[DFT (PBEsol)] Al2Sn4O11 in P-1, no. 2 (remark: doubtful): direction-averaged hole mass mh (harmonic mean) = 5.795 m₀
[EV93] MgGa2SnAs4 in I-42m: direction-averaged hole mass mh (harmonic mean) = 0.168 m₀
[rev-vdW-DF2] AlSiSe in R-3m, no. 166: direction-averaged hole mass mh (harmonic mean) = 0.335 m₀, G_VRH = 21.97 GPa, VRH Young's modulus = 54.86 GPa, single-crystal elastic constant C11 = 110.5 GPa, single-crystal elastic constant C12 = 30.41 GPa
[DFT (r2SCAN)] Ca3Zn5S5Se3 in P3m1, no. 156: direction-averaged hole mass mh (harmonic mean) = 0.479 m₀
[PBEsol+U] KLi4CuO2Se in P4/mmm, no. 123 (remark: doubtful): direction-averaged hole mass mh (harmonic mean) = 0.589 m₀
[r²SCAN+D4] Rb2TeS2 in Cmc2_1, no. 36: direction-averaged hole mass mh (harmonic mean) = 1.571 m₀
[MN15-L] MgBeAsH in P3m1, no. 156 (remark: doubtful: the gap is so narrow that the bands may be inverted): direction-averaged hole mass mh (harmonic mean) = 1.904 m₀
[DFT (r2SCAN)] In3GaTeSe3 in Pm, no. 6: direction-averaged hole mass mh (harmonic mean) = 0.735 m₀, maximum phonon frequency at Γ (simulation cell) = 245.6 cm^-1